Simulation summary

Q: What does OFR2 give for B19 PtNb?
A: The formation energy from the elements is -0.66 eV per atom.

Task: estimate the mBEEF result for TiNbC (Cm).
Answer: average volume per atom 13.3 Å³/atom